DFT results

monoclinic HfO2 in P21/c, Ca on Hf's site next to F on O's site, charge 0, spin 1/2, on the O site with 3 Hf at a mean 2.08 Å, about C1 symmetry, nucleus: Hf with 7 O at 2.02 to 2.34 Å, 2.04 Å from the atom with the most spin / HSE06 (remark: this charge is never the stable one) / Voronoi atomic spin population ρ -0.015 electrons / integrated s spin density inside the atomic PAW sphere -0.001 electrons / PAW-sphere p spin population of the atom -0.001 electrons / integrated d spin density inside the atomic PAW sphere -0.015 electrons